Calculated properties

PBEsol ΔSCF on HSE06 geometries gives a Si atom (bonded to 4 Si at 2.35 to 2.37 Å; 2.4 Å from the defect's centre; 2.0 Å into the Si0.75Ge0.25 from the interface) at a Si vacancy (charge -1; spin moment 1 μB; 3.4 Å into the Si0.75Ge0.25 from the interface) in a stack of SiO₂ on the (001) surface of Si₀.₇₅Ge₀.₂₅ constrained in plane to the silicon lattice (remark: atoms' shifts narrowly missed their lab check; one small model of the interface; the alloy is an ordered stand-in; the mean of any spin-split line; atoms move off their sites; a bond of the stack has broken; the defect has rebonded away from its first site; the frozen core made Si's shifts 12% too large in test molecules) a core-level Si 2p binding-energy shift (relative to the same atom without the defect) of -0.43 eV. HSE06 predicts that near-interface Ga vacancy in a pseudomorphic Al₀.₅Ga₀.₅N/GaN(0001) heterostructure (1.0 Å into GaN from interface 1, Ga-polarity (0001) face of GaN touching Al₀.₅Ga₀.₅N, 4 bonds to N) (remark: one site in one model; the defect moves or rebonds away from this site; includes a wider rearrangement of the stack; this method missed its lab check) has a transition level above valence band of GaN (+3/0) of 0.82 eV, a transition level below conduction band of GaN (+3/0) of 2.40 eV, a transition level above valence band of Al0.5Ga0.5N (+3/0) of 1.19 eV and a transition level below conduction band of Al0.5Ga0.5N (+3/0) of 2.96 eV. r²SCAN+rVV10 on rev-vdW-DF2 geometries gives an ordered monolayer of the amine C6H7N (R-NH2 → RNH2*, R = phenyl) on bare Rh(111) (4.6 molecules per nm², 2 per cell) (remark: not checked against measurements) a work function of the uncoated surface of 5.25 eV. r²SCAN gives an O atom (bonded to 3 Ga and 1 Zn; 2.91 Å from the defect) at interstitial H (charge -1; as a hydroxyl; nearest metals Ga at 2.3 Å, Ga at 2.5 Å, Ga at 2.5 Å, Ga at 2.9 Å and In at 3.3 Å) in a-In–Ga–Zn–O with cation ratio In:Ga:Zn = 1:4:1 (remark: not checked against measurements; a learned potential made the glass; metals trap two of the electrons, and in HSE06 such forms are almost never as stable as charge +1; includes a lasting rearrangement of the glass; without the cell's charged background, about 0.2 eV higher per unit of positive charge; with the core hole its sign may differ) an initial-state O 1s binding-energy shift (relative to its element's mean in the defect-free film) of 0.53 eV and an initial-state O 1s binding-energy shift (relative to the same atom without the defect) of 0.19 eV. r²SCAN gives an In atom (bonded to 5 O; to 6 O without the defect; 2.66 Å from the defect) at interstitial H (charge +1; as a hydroxyl; nearest metals In at 2.7 Å, In at 2.7 Å, In at 2.9 Å, Zn at 3.1 Å and In at 3.1 Å) in amorphous In-Ga-Zn oxide (In:Ga:Zn = 10:1:1) (remark: not checked against measurements; a learned potential made the glass; without the cell's charged background, about 0.2 eV higher per unit of positive charge; with the core hole its sign may differ) an initial-state In 1s binding-energy shift (relative to its element's mean in the defect-free film) of -0.09 eV and an initial-state In 1s binding-energy shift (relative to the same atom without the defect) of 0.15 eV. LAK on r²SCAN geometries gives heavily doped InSb (F-43m) with 1.56% substitution of Sb by Se ([Se] = 2.3×10²⁰ cm⁻³) (neutral dopants in a periodic supercell, lattice constants fixed at the undoped r2SCAN+rVV10 values, without SOC) (remark: not checked against measurements) a shift of the valence band edge on doping (aligned at the host's cores) of -0.030 eV, a spectral weight kept by the valence band edge of 98 %, a share of the valence band edge on Se of 0.4 %, a shift of the conduction band edge on doping (aligned at the host's cores) of -0.107 eV, a spectral weight kept by the conduction band edge of 90 % and a share of the conduction band edge on Se of 1.4 %. r²SCAN + Landauer transport gives the Σ7 (41-50)[0001] symmetric tilt grain boundary in hcp Zr (remark: this method missed its lab check; may include another fault beside the boundary; a lower structure may exist; may depend on the cell's size; the boundary changed form in its last relaxation) a specific resistance of 2.65 fΩ m², a mean electron reflection probability of 55.9 % and a Landauer conductance per area of 0.2113 ×10¹⁵ S/m². ωB97X-D3(BJ) gives the formation of RuH(C₆H₆)Br from Ru(C₆H₆) and HBr by gas-phase oxidative addition a Br-H distance (broken bond, in the product) of 2.81 Å, a Br-H Mayer bond order (broken bond, in the product) of 0.02, a Ru-Br distance (new bond in the product) of 2.40 Å, a Ru-Br Mayer bond order (new bond in the product) of 0.92, a Ru-H distance (new bond in the product) of 1.60 Å and a Ru-H Mayer bond order (new bond in the product) of 0.92. HSE06 predicts that interstitial beryllium diffusion in zinc-blende ZnS (path: the lowest for long-range travel, charge +2) (remark: not checked against measurements) has a migration barrier of 1.38 eV, a migration volume (positive if pressure raises the barrier) of 0.7 Å³, a slope of the migration barrier with tensile biaxial strain in the (001) plane (minimum over orientations) of -11 meV/%, a slope of the migration barrier with tensile biaxial strain in the (001) plane (maximum over orientations) of 6 meV/%, a slope of the migration barrier with tensile strain under uniaxial stress along [110] (minimum over orientations) of -27 meV/% and a slope of the migration barrier with tensile strain under uniaxial stress along [110] (maximum over orientations) of 24 meV/%. LAK on r²SCAN geometries predicts that an O atom (bonded to 2 In and 2 Zn; to 2 In and 1 Zn without the defect; 2.44 Å from the defect) at an O vacancy holding one H (charge +1; as H on metal; the missing O was bonded to 2 In and 2 Zn; nearest metals Zn at 1.5 Å, In at 2.2 Å, In at 2.3 Å, Zn at 2.3 Å and Zn at 3.4 Å) in a-In–Ga–Zn–O with cation ratio In:Ga:Zn = 3:1:1 (remark: such values missed their lab check; a learned potential made the glass) has a quadrupole coupling C_Q of ¹⁷O of 2.81 MHz. HSE06 on r²SCAN geometries gives an ordered alloy with N on 1 of 8 As sites in GaAs (#216) (Ga₈As₇N (F4̄3m), uncharged cell, stretched in the [111] direction with all other strains free to relax) (remark: not checked against measurements; a rough estimate, from a coarse k-mesh; the structure may change to another form before the highest stress; earlier instabilities weren't tested) an ideal tensile strength (estimated at r2SCAN's peak strain) of 10.5 GPa. ωB97M-V//r²SCAN+rVV10 predicts that the reaction Ba* + 2 F* + H(Me2amd)(g) → Ba vacancy + BaF(Me2amd)(g) + HF(g) (Me2amd = N,N'-dimethylacetamidinate) at a top Ba atom (originally bonded to 7 F) on BaF₂(111) (A = 1.48 nm² per surface cell) (remark: r2SCAN+rVV10 missed its lab check on which materials etch) has an overall reaction energy per atom removed of 6.80 eV. RPBE//r²SCAN+rVV10 gives the reaction O(surface) + Br2(g) → 2 Br(surface) + 1/2 O2(g) on surface obtained from bare rutile GeO₂(110) by removing 5.6 O per nm² and incorporating 2 Br for every O lost (A = 1.07 nm² per surface cell) (remark: not checked against measurements; a rebuilt layer, which a real surface needn't reach; sensitive to the slab's thickness) a mean reaction energy (from zero up to this coverage) of 0.36 eV. HSE06 gives Ga on Hf's site next to Ti on Hf's site in HfZrO4 (Pc) (polar orthorhombic phase, Hf and Zr in alternate (001) planes, charge 0, spin 1/2, about C1 symmetry, nucleus: Hf with 7 O at 2.10 to 2.28 Å, 3.5 Å from the atom with the most spin) (remark: a lower, rearranged state exists) a net spin on the atom (in its Voronoi cell) of -0.004 electrons and a net d spin on the atom (in its PAW sphere) of -0.004 electrons. HSE06 gives S on O's site in beta-Ga2O3 (C2/m) (charge +1, spin 1/2, on the O site with 3 Ga at a mean 1.91 Å, about C1 symmetry, nucleus: Ga with 4 O at 1.82 to 1.87 Å, 2.98 Å from the atom with the most spin) (remark: this charge is never the stable one; the isotropic part lacks core polarization) a principal ⁶⁹Ga hyperfine value (smallest in size) of -33.0 MHz, a principal ⁶⁹Ga hyperfine value (middle in size) of -33.7 MHz and a principal ⁶⁹Ga hyperfine value (largest in size) of -36.0 MHz. r²SCAN+rVV10 gives an N atom (in C4H13N2OZr; bonded to 2 C and Zr, and to Hf of the surface; one of 2 alike) of the adsorbed product of the step O-Zr(NMe2)3* + H2O → O-Zr(NMe2)2(OH)* + HNMe2 (earlier: Zr(NMe2)4 binds at O-H and loses NMe2 as HNMe2) on hydroxylated (1̄11) face of monoclinic-phase HfO₂ bearing 2.3 terminal and 2.3 bridging OH groups per square nanometer (θ = 0.76 nm⁻²) (remark: the product may have lower forms) a shortest bond length N-C of 1.47 Å, a longest bond length N-C of 1.48 Å, a bond length N-Zr of 2.18 Å, a bond length N-Hf (to the surface) of 2.37 Å and a height above the adsorbate-free surface's top heavy atom of 0.6 Å. CCSD(T)//ωB97X-D3(BJ) predicts that the gas-phase dissociation TiCl3(NMe2) → TiCl3 + NMe2 (remark: not checked against measurements; some of this molecule's thresholds have a large triples correction) has a bond dissociation energy at 0 K of 3.43 eV. r²SCAN gives a free-standing 0.75 nm thick (101) film of Al₂Cu (#140) (12 atomic layers thick, terminated on each side by Al 0.34 Å above the next Cu plane before relaxation, ordered top-side Cl adsorption at 4.3×10¹⁴ atoms/cm², [11̄1̄] transport at 300 K, resolved by projection onto atom-centered spheres) a share of the ballistic conductance (layer 12 from the top, Al) of 7.5 %. a mean-field microkinetic model on RPBE//rev-vdW-DF2 (worse than guessing on published processes) predicts that thermal ALD of Ru on Ru(101̄1) from alternating pulses of (EtCp)2Ru and CH₃OH (doses: 10 Pa for 2 s then 100 Pa for 10 s, with 5 s purges) (remark: this model missed its lab check; the model has no sink for the precursor's carbon, so any that stays limits growth; no growth of Ru; that may be false, as this functional puts deposition too far uphill) has a net Ru growth per cycle (100 °C) of 0.00 atoms/nm², a net Ru growth per cycle (200 °C) of 0.00 atoms/nm², a net Ru growth per cycle (300 °C) of 0.00 atoms/nm² and a net Ru growth per cycle (400 °C) of 0.00 atoms/nm². r²SCAN+rVV10 gives a single Pd adatom on monolayer MoSe2 (remark: this method missed its lab check on metal adatoms) an adsorption energy from the free atom (negative if bound) of -2.479 eV. LAK on r²SCAN geometries gives an O atom (bonded to 2 Ga and 1 Zn; 3.36 Å from the defect) at an O vacancy (charge 0; the missing O was bonded to 1 Ga and 3 Zn; nearest metals Zn at 1.4 Å, Zn at 1.8 Å, Zn at 2.1 Å, Ga at 2.2 Å and Ga at 3.5 Å) in amorphous Ga-Zn oxide (Ga:Zn = 1:1) (remark: such values missed their lab check; a learned potential made the glass; the sign means little, as η is near 1) a quadrupole coupling C_Q of ¹⁷O of 4.22 MHz. r²SCAN+rVV10 predicts that Au/Pt(111) (single adatom, 1.5% biaxial compression) (remark: this method missed its lab check on metal adatoms; the program warned about an electronic state) has an adsorption energy from the free atom (negative if bound) of -3.248 eV. LAK on r²SCAN geometries predicts that an O atom (bonded to 3 In and 1 Zn at 1.96 to 2.25 Å) in a-In–Ga–Zn–O with cation ratio In:Ga:Zn = 3:2:1 (quenched structure 6, no defects) (remark: such values missed their lab check; a learned potential made the glass) has a quadrupole coupling C_Q of ¹⁷O of 2.58 MHz. r²SCAN predicts that the recoil ejection of SiF from the surface of F-modified H-Si(110) (originally one H on each top Si, 9.6 F/nm² in place of H) (recoil group: whole SiF, direction: outward normal, Si-Si bonds to surface: 3, depth of group's Si below highest atom: 1.34 Å, cell: 1.25 nm², temperature: 0 K) (remark: this method missed its lab check on differences between elements' cohesive energies) has a frozen-atom removal energy (to take neutral SiF far away with every atom frozen) of 6.35 eV.